Simulation summary

- amorphous In-Ga-Zn oxide (In:Ga:Zn = 2:1:1), In atom (bonded to 5 O; to 6 O without the defect; 2.28 Å from the defect) at an O vacancy (charge +2; the missing O was bonded to 1 In, 1 Ga and 1 Zn; nearest metals Ga at 2.1 Å, Zn at 2.1 Å, In at 2.3 Å, In at 3.7 Å and In at 3.8 Å): DFT-r2SCAN (remark: such values missed their lab check, which had only other elements; a learned potential made the glass) QCC C_Q for In-115 334 MHz, quadrupole asymmetry parameter η 0.78
- electron-induced heterolytic cleavage SO2H2 → HSO2⁺ + H⁻ with isomerization of the cation in the gas phase: ωB97M-V//ωB97X-D3(BJ) (remark: not checked against measurements) thermochemical threshold at 0 K 9.95 eV
- monoclinic (P21/c) HfO2 with Eu on 12.5% of the cation sites and compensating vacancies on 3.12% of the O sites, stress-free, one quasi-random Hf28Eu4O62 cell: DFT-PBEsol (remark: not checked against measurements; 4f levels left out) computed electronic band gap (counting any defect levels) 3.73 eV
- a-InGaZnO (In:Ga:Zn = 1:1:2), O atom (bonded to 1 Ga and 2 Zn; 3.18 Å from the defect) at an O vacancy (charge 0; the missing O was bonded to 1 In, 1 Ga and 2 Zn; nearest metals Zn at 1.6 Å, In at 1.9 Å, Zn at 2.3 Å, Ga at 2.5 Å and Zn at 3.2 Å): DFT-r2SCAN (remark: such values missed their lab check; a learned potential made the glass; it may ionize in a larger cell; includes a lasting rearrangement of the glass) ¹⁷O quadrupole coupling constant (C_Q) 5.89 MHz, quadrupole asymmetry parameter η 0.04
- amorphous InGaO_x (In/Ga = 2/1), O atom (bonded to 1 In and 2 Ga; to 1 In and 3 Ga without the defect; 3.64 Å from the defect) at interstitial H (charge -1; as a hydroxyl; nearest metals In at 2.4 Å, In at 2.5 Å, In at 2.6 Å, Ga at 2.8 Å and In at 3.1 Å): HSE06 on r2SCAN geometries (remark: such values missed their lab check; a learned potential made the glass; the structure isn't a minimum in HSE06; it may ionize in a larger cell; metals trap two of the electrons, and in HSE06 such forms are almost never as stable as charge +1) ¹⁷O quadrupole coupling constant (C_Q) -3.17 MHz
- CoSi2(111) (bare, Si-Co-Si termination), surface Co atom (bonded to 6 Si, and to C of the adsorbate; 0.1 Å below the adsorbate-free surface's top heavy atom) beside intact adsorbed CoCp(CO)2, 0.91 nm⁻² coverage: PBEsol ΔSCF on r2SCAN+rVV10 geometries (remark: its lab check passed, but had no case like this; partly dissociated, with a bond stretched by over 18%; its calibration, in a metal, may not carry over) Co 2p3/2 core-level binding energy (CLBE, Fermi-level reference, aligned to one measured peak) 778.88 eV
- amorphous WO3 with 4.1 OH per nm² (a model of tungsten's native oxide), (1,3-cyclohexadiene)(p-cymene)ruthenium adsorbed, 1.46 nm² cell: transition-state theory on optB88-vdW//r2SCAN+rVV10 (remark: not checked against measurements; an electron probably moves on adsorption; one patch of a glass that a learned potential made; the adsorbed molecule is an ion) Arrhenius activation energy E_a,des for desorption of the intact molecule, T = 250 °C 1.34 eV, decadic logarithm of the molecular desorption rate constant in s⁻¹ at 150 °C 2.6, decadic logarithm of the molecular desorption rate constant in s⁻¹ at 250 °C 5.7, decadic logarithm of the molecular desorption rate constant in s⁻¹ at 350 °C 7.7, decadic logarithm of the molecular desorption rate constant in s⁻¹ at 450 °C 9.2
- dissociation step Al(CH3CH(CH2)CH3)F_ads → Al(CH3CH(CH2)CH3)_ads + F_ads at the Al/Co-terminated (110) face of CoAl: harmonic transition-state theory on RPBE//rev-vdW-DF2 log10 of the forward rate coefficient in s⁻¹ at 200 °C 6.5, log10 of the forward rate coefficient in s⁻¹ at 300 °C 7.6, log10 of the forward rate coefficient in s⁻¹ at 400 °C 8.4, common logarithm of the rate constant of the back reaction in s⁻¹ per site, at 300 °C and unit coverages 12.2
- gaseous CrO2F, name: fluorodioxochromium: B2GP-PLYP-D3(BJ)//ωB97X-D3(BJ) (remark: not checked against measurements; the double hybrid and the other functionals disagree; spin-contaminated) vertical IP 7.79 eV, adiabatic ionization potential 7.63 eV, vertical first electron affinity 4.11 eV, AEA 4.66 eV
- the aqueous cleavage of the Si-N bond of Si(NH2)3-NH2 (a cluster model of silicon nitride) by HO2⁻ (keeping its O-O bond), 3 further explicit waters, etchant at 1 mol/L, associative path: DLPNO-CCSD(T)/CBS//B3LYP-D4 plus ωB97M-V/SMD solvation (remark: this method missed its lab check) ΔG of the product complex vs. separated reactants (25 °C) -31.2 kJ mol⁻¹
- wurtzite AlN in which Ca replaces 2.08% of the cations and O replaces 2.08% of the anions, fully relaxed, single Al47CaN47O SQS, single domain: r2SCAN+rVV10 (remark: this method missed its lab check) piezoelectric strain coefficient d33 5.6 pm/V, piezoelectric strain coefficient d31 -2.3 pm/V, piezoelectric strain coefficient d15 -2.8 pm/V, effective piezoelectric coefficient d33,f of a clamped film along c 4.23 pm/V
- decomposition of surface-bound CHCHCCHO to surface-bound CHCHCCO and hydrogen adatom on Cu(111): optB88-vdW//rev-vdW-DF2 (remark: not checked against measurements) surface reaction energy ΔE, each adsorbate in its own cell 0.40 eV
- diamond cubic silicon (Fd-3m, cubic), pair made of a substitutional Al dopant and a substitutional In dopant (Al_Si–In_Si), energetically preferred configuration in each charge state: DD-r2SCAN (remark: the pair may not be bound) relaxation volume of the defect with charge -2, electron chemical potential at the VBM 16.3 Å^3, relaxation volume (charge state -2, electron reservoir at the CBM) 21.7 Å^3, linear strain dependence of the formation energy under in-plane biaxial tension on (001), defect charge -2, Fermi level pinned at the valence band edge -127 meV/%, dE_f/dε for uniaxial stress ∥ [110] (ε > 0 in tension, q = -2, E_F = E_VBM, min. over orientations) -62 meV/%, strain coefficient of the formation energy (tension positive) for uniaxial loading along [110] with free lateral relaxation, most positive over orientations, charge -2, Fermi level at E_V -57 meV/%
- a-InGaZnO (In:Ga:Zn = 1:4:1), O atom (bonded to 1 In and 2 Ga; 2.91 Å from the defect) at interstitial H (charge +1; as a hydroxyl; nearest metals Ga at 2.5 Å, In at 2.7 Å, Ga at 2.8 Å, In at 3.1 Å and Ga at 3.2 Å): DFT-r2SCAN (remark: such values missed their lab check; a learned potential made the glass) ¹⁷O quadrupole coupling constant (C_Q) 3.81 MHz, quadrupole asymmetry parameter η 0.10
- chlorinated α-Al2O3(0001), with 5.1 terminal Cl and 5.1 bridging OH per nm², etch step *AlCl + *OH + HF(g) + HF(g) → *AlCl-F + HF(g) + H2O(g) (HF turning OH into H2O, with a second HF as the proton's relay), 1.37 nm² cell: transition-state theory on r2SCAN+rVV10 (remark: not checked against measurements) log10 of the elementary-step rate constant in s⁻¹ from the adsorbed state at T = 25 °C -9.5, log10 of the elementary-step rate constant in s⁻¹ from the adsorbed state at T = 250 °C -0.3, log10 of the elementary-step rate constant in s⁻¹ from the adsorbed state at T = 600 °C 4.4
- tetragonal BaTiO3 (P4mm), interstitial Mo: DD-RSH-CAM (remark: the perfect host is probably unstable at 0 K; a lower state may be missing; this method missed its lab check on levels) zero-phonon line for hole capture in charge state +4 2.23 eV, structural relaxation energy after a defect of charge +4 captures a hole 1.40 eV, mean energy of the phonons coupled to hole capture by a centre of charge +4 73 meV, classical barrier height E_b for nonradiative h⁺ capture at q = +4 0.12 eV, PL peak position for radiative hole capture by the +4 charge state 0.83 eV, emission linewidth at 300 K for hole capture by the +4 charge state 0.80 eV
- polar orthorhombic (Pca21) HfO2 with La on 6.25% of the cation sites and F on 3.12% of the anion sites, fully relaxed, single Hf30La2O62F2 SQS: DFT-HSE06 (remark: not checked against measurements) VRH bulk modulus 202 GPa, modulus of rigidity (Hill average) 105 GPa
- NiSi(010) surface step C2H5(ad) → CH3CH(ad) + H(ad) (Ni/Si-terminated, cell edges b < a < c): RPBE//rev-vdW-DF2 activation barrier relative to the adsorbed reactant 1.37 eV
- tetragonal P42/nmc Hf0.5Zr0.5O2 with Y substituting 6.25% of the cation sites and charge-compensating vacancies on 1.56% of the O sites, +1% biaxial strain relative to the polar phase's (001) plane, lowest-energy orientation for this phase, one Hf15Zr15Y2O63 SQS cell: DFT-r2SCAN (remark: not checked against measurements; the tetragonal cell is distorted, and is tetragonal only on average) mean electronic dielectric constant 4.76
- AlRhLi2 (F-43m, cubic), single-crystalline, (111) top surface, I ∥ [10-1], specularity parameter p = 0 at all surfaces: r2SCAN + a Boltzmann size-effect model (remark: not checked against measurements; its bulk resistivity comes from a calculation that missed its lab check) film resistivity ρ at t = 5 nm, T = 295 K 15.6 micro-ohm cm, film resistivity ρ at t = 10 nm, T = 295 K 11.6 micro-ohm cm, film resistivity ρ at t = 20 nm, T = 295 K 9.40 micro-ohm cm
- isolated Ru adatom on one pseudomorphic Ru layer grown on Ta(110): transition-state theory on RPBE (remark: not checked against measurements; the adatom is partly embedded, or the surface buckles under it; the clean slab's structure differs between functionals; the added element's arrangement is assumed; the prefactor is assumed, and may be tenfold off) adatom hop rate per path along the easy diffusion direction at 25 °C 200000 s⁻¹, adatom hop rate per path along the easy diffusion direction at 100 °C 8.1e+06 s⁻¹, adatom hop rate per path along the easy diffusion direction at 250 °C 5.9e+08 s⁻¹, adatom hop rate per path along the easy diffusion direction at 400 °C 6.8e+09 s⁻¹
- an isolated pair of neutral Ar and In atoms, lowest electronic state found, head-on collision, by centre-of-mass energy: scalar-relativistic ωB97M-V (remark: not checked against measurements) distance of closest approach at 1000 eV 0.588 Å, distance of closest approach at 3000 eV 0.3972 Å
- amorphous InZnO_x (In/Zn = 1/3), O atom (neighbours Zn at 1.98 Å (which has 4 O), Zn at 2.09 Å (4 O), In at 2.13 Å (5 O), In at 2.14 Å (5 O)), quench 3, defect-free, rearranged to lower energy, 1 eV broadening, energies calibrated to expt. ZnO peak: r2SCAN with half a core hole (remark: not checked against measurements; a learned potential made the glass) O K-edge XANES peak height (absolute cross section, peak 1 of 3) 0.92 Mb, oxygen K-edge photoabsorption cross section at peak 2 of 3 1.18 Mb, O K-edge NEXAFS cross section at the 3rd of 3 maxima 0.47 Mb
- splitting of chemisorbed SiClF2 into adsorbed SiF2 and a chlorine adatom on Si-terminated MoSi2(112) with the tetragonal structure: RPBE//rev-vdW-DF2 (remark: not checked against measurements) surface reaction energy ΔE, each adsorbate in its own cell 0.01 eV
- GaN (P63mc), Si on Ga's site at the threading edge (a-type) dislocation, Burgers vector 1/3⟨11-20⟩, line along [0001], glide plane (1-100), core structure: 8 ring, one defect per 10.4 Å of line: DFT-r2SCAN (remark: this method missed its lab check in Si; the clean core has a lower form, which was corrected for) defect–dislocation binding energy at E_F = E_V + 0.5 eV, positive for attraction 1.05 eV, defect–dislocation binding energy at E_F = E_V + 2.03 eV, positive for attraction 1.74 eV
- gas-phase reaction Zr(NEt2)4 + HF → ZrF(NEt2)3 + HNEt2: r2SCAN-D4//PBE0-D3(BJ) (remark: not checked against measurements; the reactants first form a complex; the barrier from the reactants' complex may be much higher) one-step enthalpic barrier at 298 K, measured from the isolated reactants -55.4 kJ mol⁻¹
- freestanding Hf0.5Zr0.5O2 membrane with (111) faces and 5 cation layers, derived from the polar oIII polymorph (Pca2_1), polar axis c, Hf and Zr in alternate planes, with 1 × (3 O replaced by 2 N) on each face per 45 Å² cell: r2SCAN+rVV10 (remark: not checked against measurements) average bond length d_avg of N coordinated to 4 metal atoms at the surface with negative polarization charge 2.15 Å, avg. N Bader charge (bound to 4 cations, negative polar face) -1.71 e, average bond length d_avg of O coordinated to 2 metal atoms at the surface with negative polarization charge 2.00 Å, avg. O Bader charge (bound to 2 cations, negative polar face) -1.31 e, average bond length d_avg of O coordinated to 3 metal atoms at the surface with negative polarization charge 2.20 Å, avg. O Bader charge (bound to 3 cations, negative polar face) -1.35 e
- incoming H atom adsorbed on Rh(111) with 11.9 H per nm² already on the surface, simulation cell of 1.01 nm² in the surface plane: optB88-vdW//rev-vdW-DF2 (remark: the same calculation in rev-vdW-DF2 missed its lab check on clean surfaces) E_form (ref. H2(g)) -0.39 eV, adsorption energy penalty vs. the clean surface (positive = weaker binding) 0.07 eV
- electron-impact ion-pair dissociation of gas-phase [ZnBr2]2 into ZnBr2⁺ and ZnBr2⁻: ωB97M-V//ωB97X-D3(BJ) (remark: not checked against measurements) thermochemical threshold at 0 K 10.40 eV
- Zn-Ta co-doped wurtzite AlN with 4.17% Zn and 2.08% Ta on the cation sites, zero stress, single Al45Zn2TaN48 SQS, homogeneous polarization switching via the nonpolar h-BN-like phase: DFT (LDA) (remark: the same calculation in r2SCAN+rVV10 missed its lab check; real films switch at far lower fields) E_c,int from the path's maximum slope, forward direction 25.6 MV/cm, theoretical intrinsic coercivity from the steepest slope of the polarization-reversal path, backward 25.5 MV/cm
- SiO2(0001) (α-quartz, 9.7 geminal SiOH/nm²), etch step (*O)2SiF2 + COF2(g) → (*O)SiF3 + *OCOF (COF2 breaking the Si-O back bond), periodic slab with a lateral area of 1.44 nm²: HSE06-D3(BJ)//r2SCAN+rVV10 with a CCSD(T) cluster correction (remark: r2SCAN+rVV10 missed its lab check on barriers) E_act (adsorbed reactants → TS) 2.92 eV, E(TS) − E(separated reactants) 2.56 eV, backward activation energy E_a,b 1.79 eV, effective activation energy E_a,eff (greatest rise from any state to any later state) 2.92 eV
- intermediate in the aqueous cleavage of the In-N bond of [In(OH)3-NH2]⁻ (a cluster model of InN in an alkali) by F⁻, 3 further explicit waters, etchant at 1 mol/L, a path on which the metal first binds the new group; at this point: with the bond whole and a new group other than water on the metal: B3LYP-D4/C-PCM (remark: continuum solvation is poor at so high a charge) r(In–N_leaving) 2.329 Å, new In–F bond length 2.240 Å, angle between the newly bound group and the leaving group at the reaction center 82 degrees